First-principles data

Compound; Space group; Case; Theory; Remark; Computed energy gap [eV]
tetragonal ordered FeGa0.2Al0.8; P4/mmm; (110) surface plane, 8.1 Å thick layer; HISS; -; 0.00
ScCoGe; -; (10-10) film, about 11 Å thick (on the ordered crystal's own axes), with Hf for the outermost Sc; PBEsol; -; 0.00
hexagonal LaPtPdIn intermetallic; P-6m2; (11-20) surface plane, 9.2 Å thick layer; PBEsol; -; 0.00
orthorhombic MgPt2Ga intermetallic; Fmmm; -; r²SCAN; -; 0.00
KSnH; Ama2; (100) surface, 14.0 Å film; PBEsol; -; 0.15
Zr8Cu2GaPd; P422; -; r²SCAN; -; 0.00
monoclinic Pb3Zr2SnO9 (lead zirconium tin oxide); Cm; -; PBE0; -; 4.91
monoclinic CsCrTe2 (cesium chromium telluride); C2/m; -; B3LYP; -; 1.31
monoclinic Cu2AlGaS4 (copper aluminum gallium sulfide); C2; -; LDA; -; 1.18
cubic Cu3InTiSe4 (copper indium titanium selenide); P-43m; -; PBEsol; -; 1.03
orthorhombic Ru3Ir intermetallic; Imm2; -; r²SCAN; -; 0.00
TaTi3Ru2Rh2Co4Al4; Fmm2; -; r²SCAN; -; 0.00
rhombohedral SrIrZnSn intermetallic; R3m; (11-20) surface plane, 8.8 Å thick layer; HSE06; doubtful; 0.25
tetragonal Mg3IrAu2 intermetallic; P4/mmm; (110) surface plane, 4.4 Å thick layer; HSE03; -; 0.00
Cs2HgF4; I4/mmm; (001) surface, 21.4 Å film; N12-SX; -; 3.59
tetragonal HfScMn4Al8 intermetallic; P4/mmm; -; PBEsol+DMFT; -; 0.00
monoclinic AgCu4 intermetallic; C2/m; (001) surface plane, 4.1 Å thick layer; rev-vdW-DF2; -; 0.00
Pt5In intermetallic; -; film with its surfaces parallel to the (010) planes, ~8 Å slab cut parallel to {110} of the cubic parent structure, with Rh occupying the outermost Pt sites; HSE06; -; 0.00
tetragonal BeCd3Te4 (beryllium cadmium telluride); I-42m; (100) surface plane, 6.3 Å thick layer; WC; -; 0.65
rhombohedral Ba2AuO2Cl; R-3m; -; HISS; -; 4.02
hexagonal Pd6SiSb2; P-62m; -; HSE06; -; 0.00
tetragonal Ca4Mg intermetallic; P-42_1c; (110) surface plane, 14.9 Å thick layer; PBEsol; -; 0.00
triclinic In2Ga2B4AsP7; P1; -; HSE06; -; 1.04
cubic BaSrSi (barium strontium silicide); F-43m; -; HSE06; -; 0.58